formula & method & remark & E_c − E_F at the interface [eV] & E_F − E_v at the interface [eV] & observed \\
\hline
PdBi2/1L ZrS2 & r²SCAN+rVV10 with HSE06 band edges & this method failed a lab check: a barrier's change between two contacts, against spectra & 0.276 & 1.71 & - \\
Sn/Si (110) Schottky junction & r²SCAN with HSE06 band edges & - & 0.64 & 0.48 & Sn on Si: Schottky barrier for electrons 0.58 eV (100 to 200 K, n-type, polycrystalline contact, (111) and (100) faces, C-V) \\